{"compound": "CsScCdBr6", "space_group": "P312", "method": "r²SCAN", "remark": "doubtful: it includes the strain energy of another functional's geometry", "energy of formation [eV/atom]": -1.81}